Simulation summary

Crystal, Case, Method, Result
rearranged form of α-cristobalite SiO2(101) with NH2, "recoil ejection of O from the surface, O atom 2.29 Å below the topmost atom, with 2 O-Si bonds to the surface, 12.33 eV recoil along the outward surface normal, 1.63 nm² cell, 0 K, single trajectory", r2SCAN molecular dynamics, F_restoring on O at t = 4.52 fs 5.90 eV/Å; F_restoring on O at t = 9.71 fs 7.36 eV/Å; F_restoring on O at t = 15.21 fs 4.98 eV/Å; F_restoring on O at t = 23.78 fs 1.69 eV/Å; F_restoring on O at t = 34.28 fs 0.98 eV/Å; F_restoring on O at t = 44.78 fs 0.52 eV/Å
bare α-Al2O3(0001), "recoil ejection of O from the surface, kick 25° from the outward normal at a random open azimuth to the O atom, which has 3 O-Al bonds to the surface and lies 0.14 Å below the highest atom, 1.37 nm² cell at 0 K, one trajectory after a recoil of 14.09 eV", r2SCAN molecular dynamics, F_restoring on O at t = 44.97 fs 1.48 eV/Å; F_restoring on O at t = 55.71 fs 1.06 eV/Å; F_restoring on O at t = 69.5 fs 0.61 eV/Å; F_restoring on O at t = 86.57 fs 0.31 eV/Å